Calculated properties

Calculations on C20H18CdN8O10 (space group P-1) with r2SCAN+rVV10 yield an electron density of states mass of 4.3 m_e, an effective density of conduction states at 300 K of 2.2e+20 per cm³, a distance to the next conduction band of 0.19 eV, a hole mass of 10 m_e, a hole density of states mass of 6.8 m_e and an effective density of valence states at 300 K of 4.5e+20 per cm³. Calculations on Dy2Te5O13 (space group P-1) with r2SCAN+rVV10 (remark: 4f levels left out) yield a gap slope with pressure of -25.7 meV/GPa, a calculated gap slope with log volume of 1.19 eV, a calculated least direct gap slope with log volume of -0.16 eV and a hydrostatic bulk modulus of 46.4 GPa. Calculations on Sr4Bi2O (space group P21/m) with r2SCAN+rVV10 yield an elastic constant (C46) of -3.2 GPa. With r2SCAN meta-GGA, we obtain for Zr2Co3 (space group Fdd2) a field gradient Vzz (Zr) of -3.30 ×10²¹ V/m², a field gradient's asymmetry (Zr) of 0.92, a quadrupole coupling size (Zr) of 14.0 MHz and a highest NQR line (Zr) of 3.76 MHz. With r2SCAN+U+rVV10, we obtain for Hg2V3Cl8 (space group C2/m) a net moment of 0.55 μB/atom. With r2SCAN meta-GGA, we obtain for KLi6RhO6 (space group R-3m) a volume of 9.7 Å³/atom. With r2SCAN meta-GGA, we obtain for TiNbCu (space group P21/m) an electrons per atom (filled shells, Ti 3d) of 2.9, a band centre from the Fermi level (filled shells, Ti 3d) of -1.47 eV, an electrons per atom (filled shells, Nb 4d) of 4.4, a band centre from the Fermi level (filled shells, Nb 4d) of -1.76 eV, an electrons per atom (filled shells, Cu 3d) of 9.6 and a band centre from the Fermi level (filled shells, Cu 3d) of -3.39 eV. Calculations on C18H12F3NO3 (space group P-1) with r2SCAN+rVV10 yield a mean Bader basin volume (C) of 9.7 Å³, a mean Bader basin volume (H) of 6.3 Å³, a mean Bader basin volume (O) of 17.3 Å³, a mean Bader basin volume (N) of 10.5 Å³ and a mean Bader basin volume (F) of 15.0 Å³. Calculations on Mg2FePtO6 (space group R3) with r2SCAN+U yield a site moments (Fe) of 3.87 μB and a site moments (Pt) of -0.22 μB. With r2SCAN with spin–orbit coupling, we obtain for Y9InSi3S21 (space group R3) a valence spin splitting of 10 meV, a valence spin splitting coefficient α of 0.10 eV Å and a conduction spin splitting of 0.00 meV. With r2SCAN meta-GGA, we obtain for V4GeSiC2 (space group P-6m2) a reflectance (450 nm) of 44 %, a reflectance (550 nm) of 50 %, a reflectance (633 nm) of 54 % and a reflectance (650 nm) of 55 %. Calculations on Sr3Au2Al7 (space group R-3m) with r2SCAN meta-GGA yield a states at the Fermi level per eV per atom of its element (Sr 4d) of 0.48, a states at the Fermi level per eV per atom of its element (Au 5d) of 0.084 and a states at the Fermi level per eV per atom of its element (Al 3p) of 0.37. Calculations on SrCa2LaCo (space group P4/mmm) with r2SCAN meta-GGA yield a volume of 36.6 Å³/atom. With r2SCAN meta-GGA, we obtain for Ca2Ni5Ga4 (space group Fmmm) an interband ε2 (0.5 eV) of 95, an interband ε2 (0.75 eV) of 57, an interband ε2 (1 eV) of 34, an interband ε2 (1.25 eV) of 19, an interband ε2 (1.5 eV) of 16 and an interband ε2 (2 eV) of 13. Calculations on Ti5NbNi4 (space group P4/mmm) with r2SCAN meta-GGA yield a reflectance (450 nm) of 49 %, a reflectance (550 nm) of 47 %, a reflectance (633 nm) of 54 % and a reflectance (650 nm) of 54 %. Calculations on Nd2AlGe6 (space group C2/m) with r2SCAN meta-GGA yield an elastic constant (C46) of 0.3 GPa.